Simulation summary

[vdW-DF] cadmium telluride(110) slab, 4.6 Å slab: VBM depth below vacuum = 5.30 eV; vs experiment: ionisation energy = 5.78 eV ((110) face, photothreshold)
[GGA-PBE] Sc10InGaN12 in C2/m: mean bond length at the In site for 6-fold coordination = 2.313 Å, mean bond length at the Ga site for 6-fold coordination = 2.241 Å
[PET-OMat-S (machine-learned potential)] CdZrNi2In in Cmmm: volume = 17.4 Å³/atom
[GGA-PBEsol] TaNbWRu9 in P3m1: density of states within about 0.4 eV of the Fermi energy = 1.023 states/eV per atom, mixing energy relative to TaNb2Ru9 and TaW2Ru9 in the P-3m1 structure = -1.162 meV atom⁻¹
[r²SCAN] SnSiGe2O8 in P-1: mean bond length at the Si site for 6-fold coordination = 1.815 Å
[GGA-PBE] PdSn4(110) slab in Ccce, 8.6 Å slab: average nearest-neighbour interatomic distance = 2.742 Å, slab thickness between the outermost nuclei = 7.434 Å, shortest interatomic distance = 2.717 Å
[revPBE] Si2CGe in P3m1, neutral Ge vacancy (site 3 of 3), vs. pure elements, 36 atoms/cell (remark: doubtful: it includes the strain energy of another functional's geometry): formation enthalpy = -1.25 eV
[r²SCAN] TaNb3O8 in Cmmm: density of states within about 0.4 eV of the Fermi energy = 0.343 states/eV per atom
[GGA-PBEsol] Ge5Sn3 in Pm, Ga-on-Sn substitution (site 3 of 3), doped with 16.7% gallium: unit-cell edge length a = 6.951 Å, length of lattice vector b = 4.166 Å, lattice constant c = 7.252 Å, mean dopant–neighbour distance over the 4 closest atoms = 2.480 Å, relative change in volume per atom = -3.008 %
[GGA-PBEsol] indium monotelluride in I4/mcm, P-on-Te substitution, +1% biaxial strain in the (001) plane, 1/16 doping (remark: doubtful): ΔE_sub = 1.12 eV
[GGA-PBE] beta-silicon nitride(0001) slab, 4.4 Å slab: VBM depth below vacuum = 5.96 eV
[GGA-PBE] ε-titanium hydride in I4/mmm: density of states within about 0.2 eV of the Fermi energy = 0.375 states/eV per atom
[GGA-PBEsol] Co2NiGe in Fm-3m, (110) surface, 4.0 Å film: calculated band-gap energy = 0.00 eV
[GGA-PBEsol] Ba2LaTaO6 in C2/m, neutral La-on-Ba antisite, 30-atom cell: mean outward displacement of first-shell atoms from the defect site = -0.281 Å, largest displacement of a host atom = 0.296 Å
[HSE06@PBE] Sn2S3Se(110) slab in Imm2, 15.7 Å slab: VBM depth below vacuum = 6.41 eV
[GGA-PBE] Y9Sc2InN12 in C2/m, neutral Sc-on-Y antisite defect (site 2 of 4), vs. pure elements, 24 atoms/cell: formation enthalpy = -0.06 eV